{"compound": "2H-AlN", "system": "Mg–Be complex (Mg_{Al}–Be_{Al}), charge 0, spin 1, about C1 symmetry, nucleus: N with 1 Be at 1.70 Å, 2 Al at 1.92 to 1.95 Å and 1 Mg at 2.21 Å, 3.22 Å from the atom with the most spin", "method": "PBEsol on HSE06 geometries", "¹⁴N isotropic hyperfine coupling constant [MHz]": 6.83, "dipolar hyperfine coupling T of ¹⁴N (A∥ = A_iso + 2T) [MHz]": 11.7, "¹⁴N nuclear quadrupole coupling constant [MHz]": 3.73, "Voronoi atomic spin population ρ [electrons]": 0.567}